Computed values

When interstitial H in amorphous InGaZnO₄ (cooling rate of 3 × 10¹² K/s) (+1 charge state, OH with O bonded to Zn (2.13 Å) and In×2 (2.21/2.49 Å), d(H···O) = 2.15 Å to the next O) is calculated with r2SCAN meta-GGA (remark: a learned potential made the glass; this method's wavenumbers just missed their lab check), the harmonic ν(O-H) is 3669 1/cm, the d_O-H is 0.970 Å and the Bader charge on H is 0.57 e.

When the etch step (*O)3SiF + HF(g) + H2O(g) → (*O)2SiF2 + *OH + H2O(g) (HF breaking the Si-O back bond, with H2O as the proton's relay) on α-cristobalite SiO₂(101) with a surface fluorine density of 4.9 nm⁻² (simulation cell of 1.63 nm²) is calculated with r2SCAN+rVV10, the ΔE_ZPE, adsorbed reactant to TS is 0.00 eV, the zero-point vibrational energy (ZPVE) contribution to the transition state energy relative to isolated reactants is 0.17 eV, the ΔZPE for co-adsorption of both molecules prior to reaction is 0.17 eV and the ZPVE term in ΔEr (sep. reactants → sep. products) is 0.10 eV.

When the reaction Ru(tmm)* + O* → Ru* + CH2C(CH2)CH2O* on Ru(0001) (tmm: trimethylenemethane) is calculated with harmonic transition-state theory on r2SCAN+rVV10//rev-vdW-DF2 (remark: the same calculation in rev-vdW-DF2 missed its lab check on barriers; the saddle is only one stage's, and another may be higher; a much lower path may exist; DFT didn't follow the whole path), the log10 of the forward rate constant in site⁻¹ s⁻¹ at 200 °C and unit coverages is -12.6, the log10 of the forward rate constant in site⁻¹ s⁻¹ at 300 °C and unit coverages is -8.1, the log10 of the forward rate constant in site⁻¹ s⁻¹ at 400 °C and unit coverages is -4.9 and the lg(k_rev/s⁻¹) at 300 °C, site-normalised, unit coverages is 1.6.

We ran HSE06 hybrid DFT on interstitial H in amorphous In-Ga oxide (In:Ga = 3:1) (remark: a learned potential made the glass; not checked against measurements; the RPA puts such levels lower in energy) and found that its inter-sample SD of the (+1/-1) defect transition level from each charge state's minimum-energy site (non-hydride configurations excluded at q = -1) is 0.14 eV.

We ran ωB97M-V//r2SCAN+rVV10 with a CCSD(T) cluster correction on the etch step (*Si)SiF3 → *SiF + SiF2(g) (SiF2 leaving; once the site has reacted with 2 HF) on H-terminated Si(100)-(2×1), one H per dimer atom (surface area of 1.18 nm² per cell) (remark: not checked against measurements) and found that its E_rxn to the adsorbed product state is 1.76 eV.

We ran optB88-vdW on rev-vdW-DF2 geometries on an ordered monolayer of the phosphonic acid C4H11O3P (R-PO(OH)2 → RPO3H* + ½ H2, R = butyl) on unmodified copper (100) (2-molecule cell, 4.51 molecules/nm²) (remark: not checked against measurements) and found that its reaction energy per molecule relative to the uncoated surface and gas-phase molecules (negative = favorable) is -2.25 eV.

When an N atom (in H4HfN2; bonded to 2 H and Hf; one of 2 alike) of the adsorbed product of the step N-H* + N-Hf(NH2)3* → (N)2Hf(NH2)2* + NH3 (earlier: HfCl4 binds at N-H and loses Cl as HCl, then NH3 replaces the grafted group's Cl with NH2, releasing HCl (three times)) on β-Si₃N₄(0001) slab terminated by 6.0 NH₂ and 6.0 NH per square nanometer of surface (surface coverage 0.67 nm⁻²) is calculated with r2SCAN ΔSCF on r2SCAN+rVV10 geometries (remark: not checked against measurements; the product may have lower forms), the nitrogen 1s core-electron binding energy shift (ΔCEBE) from N bonded to 3 H in gaseous NH₃ is -4.13 eV, the N 1s initial-state shift vs. N bound to 3 H in NH₃(g) is -1.52 eV and the final-state term of ΔBE(N 1s) vs. gas-phase NH₃ (reference N bonded to 3 H) is -2.61 eV.

When a Cl atom (bonded to W; one of 6 alike) of gaseous tungsten hexachloride (WCl6) (isolated molecular species) is calculated with PBEsol ΔSCF on r2SCAN+rVV10 geometries (remark: its lab check passed, but lacked some of these elements), the vacuum-referenced Cl 2p3/2 core-level binding energy calibrated against one experimental peak is 205.69 eV and the Cl 2p3/2 XPS chemical shift referenced to the Cl atom bonded to H in the free HCl molecule is -1.70 eV.

When a neutral He atom interacting with a neutral Pt atom in vacuum (zero of energy at infinitely separated atoms, lowest electronic state obtained) is calculated with scalar-relativistic PBE0 (remark: not checked against measurements), the interatomic potential at 0.35 Å is 701.9 eV, the interatomic potential at 0.4 Å is 493.9 eV, the interatomic potential at 0.45 Å is 353.5 eV and the interatomic potential at 0.5 Å is 256.8 eV.

When a single Ru atom on free-standing 1L 1H-MoS₂ with one S vacancy in the upper face at ε = +4% (biaxial tension) (adsorption site on approach from below) is calculated with r2SCAN+rVV10 (remark: this method missed its lab check), the z coordinate relative to the sheet's mid-plane is -2.02 Å.

When the reaction [C6H6N]* + MoOF4 → F* + [C6H6N]MoOF3 at a full inhibitor layer of aniline (bound by aniline + OH* → C6H6N* + H2O; 4.5 per nm²) on amorphous Al₂O₃ surface bearing 7.2 OH groups per nm² (lateral cell area 1.11 nm², under 10 Pa of gas) is calculated with transition-state theory on HSE06-D3(BJ)//r2SCAN+rVV10 (remark: not checked against measurements; from a constrained structure, not a true saddle; in the adsorbed product the ligand only bridges to the surface; one patch of a glass that a learned potential made; the slab has a lower form; the top may be a constrained point on the way into the layer; with estimated vibrations), the lg(r_net / s⁻¹) per site, competing pathways excluded, T = 250 °C is -6.0, the lg(r_net / s⁻¹) per site, competing pathways excluded, T = 400 °C is -4.6 and the lg(r_net / s⁻¹) per site, competing pathways excluded, T = 550 °C is -3.7.

We ran r2SCAN ΔSCF on r2SCAN+rVV10 geometries on a surface Zn atom (bonded to 5 O; 1.2 Å below the adsorbate-free surface's top heavy atom; one of 2 alike) beside reacted EtSH (split into C2H5S (on Zn) and H (on O)) on hydroxylated wurtzite ZnO(0001) with a bridging OH density of 5.6 × 10¹⁴ cm⁻² (surface coverage 0.92 nm⁻²) (remark: its lab check passed, but had no case like this; the slab has an unscreened polarization field; other products may be lower) and found that its final-state contribution to the Zn 2p3/2 core-level shift relative to the substrate peak is 0.36 eV.

When [Zn(OH)(H₂O)₅]⁺ in aqueous solution (octahedrally coordinated, singlet spin state) is calculated with B3LYP-D4/C-PCM with 12 explicit outer waters, the mean bond length ⟨Zn–OH⟩ is 2.016 Å, the mean Zn–O(H2O) bond length is 2.184 Å, the average hydrogen-bond number ⟨NHB⟩ (donor: solute, acceptor: outer waters) is 11 and the mean number of H-bonds accepted by the solute from the outer waters is 5.

We ran r2SCAN+rVV10 on tetragonal (P4mm) BaTiO₃(001) sandwiched between SrO-terminated SrRuO₃(001) electrodes under short-circuit conditions (13 cation planes thick, ending in TiO2, cubic perovskite SrRuO3 strained to fit the film, abrupt single-domain model, planes counted from the interface that the polarization points away from) (remark: not checked against measurements) and found that its out-of-plane polar shift between the cation and anion sublattices at cation layer 7 is 0.07 Å, its out-of-plane polar shift between the cation and anion sublattices at cation layer 8 is 0.05 Å, its out-of-plane polar shift between the cation and anion sublattices at cation layer 9 is 0.07 Å, its out-of-plane polar shift between the cation and anion sublattices at cation layer 10 is 0.05 Å, its out-of-plane polar shift between the cation and anion sublattices at cation layer 11 is 0.06 Å and its out-of-plane polar shift between the cation and anion sublattices at cation layer 12 is 0.06 Å.

We ran r2SCAN+rVV10 on a free-standing (100) film of 8 cation layers cut from rock salt (Fm-3m) MgO (2×2 cell, with 4 H2O taken up on each face per 35 Å² cell) (remark: not checked against measurements) and found that its energy relative to the bulk rock salt (Fm-3m) phase and free H2O at 0 K is -70.4 meV per cation.

When the gas-phase dissociative ionization e⁻ + InH2(OiPr) → InH(OiPr)⁺ + H + 2 e⁻ is calculated with CCSD(T)//ωB97X-D3(BJ) (remark: not checked against measurements), the thermodynamic threshold (T = 0 K) is 9.67 eV.

When the ion-pair channel e⁻ + CH₂(SiCl₃)₂(g) → SiCl₃CH₂⁺(g, rearranged) + SiCl₃⁻(g) + e⁻ (parent molecule: bis(trichlorosilyl)methane) is calculated with PBE0-D3(BJ)//ωB97X-D3(BJ) (remark: not checked against measurements), the thermodynamic threshold (T = 0 K) is 9.61 eV.

We ran LAK on r2SCAN geometries on an In atom (bonded to 5 O and 1 H; to 6 O without the defect; 1.88 Å from the defect) at interstitial H (charge -1; as H on metal; nearest metals Ga at 1.7 Å, In at 1.9 Å, Zn at 2.7 Å, In at 3.1 Å and Zn at 3.2 Å) in amorphous indium gallium zinc oxide with an atomic ratio of In:Ga:Zn = 1:1:2 (remark: such values missed their lab check, which had only other elements; a learned potential made the glass; usually not the lowest form at this charge) and found that its indium-115 quadrupolar coupling C_Q is -214 MHz.

We ran scalar-relativistic CCSD(T) on a neutral Mg atom interacting with a neutral Lu atom in vacuum (lowest state found, impact parameter b = 0, vs. Ecm) (remark: not checked against measurements) and found that its distance of closest approach r0 at E = 1 eV is 2.433 Å, its distance of closest approach r0 at E = 3 eV is 2.102 Å, its distance of closest approach r0 at E = 10 eV is 1.667 Å, its distance of closest approach r0 at E = 30 eV is 1.333 Å, its distance of closest approach r0 at E = 100 eV is 1.014 Å and its distance of closest approach r0 at E = 300 eV is 0.751 Å.

When vacant O site in amorphous In₂O₃ (average over samples) is calculated with HSE06 (relaxed in HSE06) + transition-state theory with r2SCAN prefactors (remark: a learned potential made the glass; not checked against measurements), the log10 of the defect diffusion coefficient in cm²/s at 100 °C, with the Fermi level at the CBM and trapping at charge 0 is -16.6, the log10 of the defect diffusion coefficient in cm²/s at 200 °C, with the Fermi level at the CBM and trapping at charge 0 is -13.4, the log10 of the defect diffusion coefficient in cm²/s at 300 °C, with the Fermi level at the CBM and trapping at charge 0 is -11.3 and the log10 of the defect diffusion coefficient in cm²/s at 400 °C, with the Fermi level at the CBM and trapping at charge 0 is -9.8.

When interstitial C at the metastable form of the coincidence interface of IrAl(110) with O-terminated α-quartz SiO2(0001) (most energetically favourable site, 1 impurity atom per 1.27 nm², cell matching 10:6, misorientation 0°, strain on SiO₂ 1.4%/-0.6%) is calculated with r2SCAN meta-GGA (remark: an idealized interface, with no sites tried inside the SiO2; the partner has distorted; the clean interface may be only metastable; the host has moments that may be an artifact), the distance from the C solute to the nearest Ir atom is 1.83 Å, the Bader charge of the C solute is -0.47 e and the Voronoi volume VV of solute C is 15.3 Å^3.

We ran harmonic transition-state theory on rev-vdW-DF2 on the decomposition of surface-bound ZnCl₂ to surface-bound ZnCl and chlorine adatom on W(110) (remark: this method missed its lab check on barriers; no saddle was found on the path; a reactant or product has no intact minimum) and found that its lg(k_rev/s⁻¹) at 300 °C, site-normalised, unit coverages is 6.3.

We ran PBE0-D3(BJ)//ωB97X-D3(BJ) on the gas-phase dissociative ionization e⁻ + SiCl(OMe)2 → SiCl(OMe)⁺ + OCH3 + 2 e⁻ (remark: not checked against measurements) and found that its thermodynamic threshold (T = 0 K) is 11.80 eV.

When I loss from cyclic CH(SiI₂)CHCHCHCH* to cyclic CH(SiI)CHCHCHCH* and adsorbed I on Si-terminated NiSi₂(111) is calculated with rev-vdW-DF2 (remark: not checked against measurements), the energy of reaction with all species adsorbed separately is -0.04 eV.